Computed values

compound, case, functional, remark, isotropic ⁹¹Zr hyperfine coupling a [MHz]
monoclinic zirconia, "scandium–carbon defect pair (Sc_Zr–C_O), charge +1, spin 1, on the O site with 3 Zr at a mean 2.09 Å, about C1 symmetry, nucleus: Zr with 6 O at 2.04 to 2.33 Å and 1 C at 2.46 Å, 2.46 Å from the atom with the most spin", DD-PBE0 on HSE06 geometries, the isotropic part is numerically unsure by about 3 MHz; the isotropic part lacks core polarization, -27.8